ErAgTe2 (P-421m) by r2SCAN+rVV10 → bulk modulus 50 GPa